Computed values

Mo3NbTi4C4 (space group R3m) / PET-MAD-S 1.6 (machine-learned potential) (remark: doubtful: the cell is unstable against strain in DFT) / C44 73.87 GPa / Poisson's ratio from the Hill-averaged bulk and shear moduli 0.317 / longitudinal wave velocity of the polycrystalline aggregate 6.759 km/s / shear sound speed (polycrystalline) 3.498 km/s / θ_D from the mean sound velocity 498.2 K
HgZn3Ti4 (space group I4/mmm) / MACE-MPA-0 (machine-learned potential) / C44 99.74 GPa / Poisson's ratio from the Hill-averaged bulk and shear moduli 0.307
Mg3P2 (space group P-3m1) / PET-OMAD-S (machine-learned potential) / C44 31.46 GPa / Poisson's ratio from the Hill-averaged bulk and shear moduli 0.304 / longitudinal wave velocity of the polycrystalline aggregate 6.516 km/s / shear sound speed (polycrystalline) 3.457 km/s / θ_D from the mean sound velocity 429.3 K
Al2Ag3Zn3 (space group P-62m) / PET-OMAD-S (machine-learned potential) (remark: doubtful: the cell is unstable against strain in DFT) / C44 14.55 GPa / Poisson's ratio from the Hill-averaged bulk and shear moduli 0.411 / longitudinal wave velocity of the polycrystalline aggregate 3.792 km/s / shear sound speed (polycrystalline) 1.472 km/s / θ_D from the mean sound velocity 197.9 K